Calculated properties

Crystal  Space group  Method  Result
C20H24As2Cl2O4S4  P-1  r2SCAN+rVV10  electrons per atom (filled shells, Cl 3p) 5.4; band centre from the valence band top (filled shells, Cl 3p) -3.13 eV
C8H8BrClO  P21/c  r2SCAN+rVV10  electrons per atom (filled shells, C 2p) 2.8; band centre from the valence band top (filled shells, C 2p) -5.21 eV; electrons per atom (filled shells, H 1s) 0.7; band centre from the valence band top (filled shells, H 1s) -6.02 eV; electrons per atom (filled shells, O 2p) 4.3; band centre from the valence band top (filled shells, O 2p) -4.88 eV